| Formula | Case | Method | Remark | Ground-state QTAIM charge of Mo [e] | Atoms-in-molecules (AIM) charge on Mo with the core vacancy present and its charge counted [e] | Bader electron gain ΔN of the adsorbate in response to core ionization (overestimates the transferred charge) |
|---|---|---|---|---|---|---|
| clean Mo(110) | Mo atom (in Cl4Mo; bonded to 4 Cl, and to 3 Mo of the surface) of the adsorbed product of the step MoCl5 → MoCl4* + Cl*, 0.89 nm⁻² coverage | r2SCAN on r2SCAN+rVV10 geometries | the product may have lower forms | 0.83 | 0.50 | 1.19 |